Calculated properties

At the phonons at Γ and the response to a field (r2SCAN) level, Ga3CuP2Se2 [P-4m2, tetragonal] shows a static dielectric constant used in AMSET of 11.6 and a polar phonon effective energy ħω_eff of 37 meV.
According to the Boltzmann equation for a metal (r2SCAN, scaled by Ziman's formula, with PBEsol's spin-orbit correction), Pb3CdZr5 [P63/mcm, hexagonal] has an electrical resistivity due to phonon scattering at 77 K in the Ziman approximation, using r2SCAN with any correction for spin-orbit interaction of 18.82 μΩ cm.
At the Boltzmann equation in r2SCAN level, W2Bi3AsO12 [P1, triclinic] shows a fractional contribution of intermode tunnelling to κph at T = 300 K from the phonon Boltzmann equation in r2SCAN of 19.88 %, a max-to-min anisotropy ratio of the phonon thermal conductivity at 300 K from r²SCAN BTE calculations of 1.64, a smallest principal value of the lattice thermal conductivity tensor at 300 K from the Boltzmann transport equation with r²SCAN of 1.56 W m⁻¹ K⁻¹, an average phonon linewidth-to-frequency ratio at 300 K from the Boltzmann transport equation with r2SCAN of 2.82 % and an isotropic average of the lattice thermal conductivity tensor at 300 K (Boltzmann transport, r2SCAN meta-GGA) of 2.16 W m⁻¹ K⁻¹.
According to HSE06, In4Sc2O9 [P-3c1, trigonal] has a calculated bandgap of 4.01 eV.
According to r2SCAN, a (110) slab of PdBi2O4 [P4/ncc, tetragonal] has a surface energy per unit area of 0.64 J/m2.
According to r2SCAN+rVV10, In4CuAg3Te8 [P-4, tetragonal] has a G of 15 GPa and an elastic modulus of 41 GPa.
At the r2SCAN level, a (101) slab of Al2Cu2Te3S [C2, monoclinic] shows a surface energy per unit area of 0.42 J/m2.
According to HSE06, MgLi2H4 [Pbam, orthorhombic] has a calculated lowest direct bandgap of 5.20 eV.
According to r2SCAN, InAu3Ag6 [P21/m, monoclinic] has a V/N of 17.8 A^3/atom.
At the r2SCAN+U level, Fe2Ba3O6 [P21/c, monoclinic] shows a total magnetic moment per atom of 0.00 μB per atom.
According to r2SCAN0, Ruddlesden-Popper Ba2SnO4 [I4/mmm] has a calculated lowest direct bandgap of 6.15 eV, a ρ of 6.72 g/cm^3 and an energy above the lowest-energy combination of other phases of -29 meV/atom. Measurements on Ba2SnO4 (I4/mmm) find a density of 6.4 g/cm³ (nanostructure, experimental, nanocrystalline powder, hydrostatic in toluene).
According to r2SCAN+rVV10, Pb2Sb2Te4S [P-3m1, trigonal] has a ρ of 7.00 g/cm^3, an energy above the lowest-energy combination of other phases of 12 meV/atom and an atomization energy per atom of 3.08 eV atom⁻¹.
At the r2SCAN+rVV10 level, a (001) slab of Si2TeSe [Pm, monoclinic] shows a surface energy per unit area of 0.25 J/m2.
According to Boltzmann equation in the hybrid HSE06, with O's mass set to 32, VO (vanadium monoxide) [Pmmn, orthorhombic] (temperature: 300, grain: 20, mass of: O, mass: 32.0) has a phonon ⟨Γ/ω⟩ at 300 K (HSE06, BTE, modified mass for one element) of 0.40 %, a proportion of lattice thermal conductivity due to interband phonon tunnelling at 300 K (Boltzmann transport, HSE06, modified mass for one element) of 0.21 %, a HSE06-BTE ratio of four-phonon to total scattering for heat-conducting modes at T = 300 K, with the mass of one atomic species altered of 11.5 % and a phonon mean free path at 50% cumulative lattice thermal conductivity at 300 K (BTE, HSE06, one element's mass changed) of 40.2 nm.
According to r2SCAN, the (101) surface of YGa6 [P4/nbm] has a work function of 3.97 eV.
According to r2SCAN, ZnPt2Ti3 [Pmma, orthorhombic] has a formation enthalpy of -0.76 eV atom⁻¹.
According to r2SCAN+rVV10, TiRhGa [P63/mmc] has a total magnetic moment per atom of 0.00 μB per atom.
At the r2SCAN+rVV10 with independent particles and HSE06's gap level, cubic Sn2K2O3 (gap: HSE06, wavelength: 589, thickness: 500) shows a spread of the absorption onset energy E_onset between polarisations of 0.00 eV, an abs. coeff. (589 nm) of 3.51 per μm, a photovoltaic efficiency limit for an absorber thickness of 500 nm of 25.2 % and an independent-particle electronic dielectric constant of 4.70.
At the linear response in r2SCAN level, V3Ti2C5 [C2/m, monoclinic] shows an electron-phonon mass enhancement parameter λ of 0.78.
At the r2SCAN level, MnMoZr [Imma, orthorhombic] shows a width of the energy window where the principal components of Re ε differ in sign of 0.00 eV, a chroma in the L*a*b* color space of 1, a CIE 1976 lightness (L*) of 82, a CIELAB red–green component of 0.00, a b* value of 1 and a minimum plasma frequency over polarization directions of 2.36 eV.
According to r2SCAN, Pd2Ge [I4/mmm, tetragonal] has a formation enthalpy of -0.44 eV atom⁻¹.
According to r2SCAN+U, NiCaAs2O7 [P-1, triclinic] has a G of 45 GPa and an elastic modulus of 114 GPa.
At the r2SCAN level, a (100) slab of Rh7Nb3 [C2/m, monoclinic] shows a work function of 3.99 eV.
At the r2SCAN with independent particles and HSE06's gap, at 589 nm level, Li5AsS4Br2 [Amm2, orthorhombic] shows a birefringence Δn at 589 nm for a photon energy below the direct gap of 0.070 and a n at 589 nm (for ħω < direct Eg) of 2.10.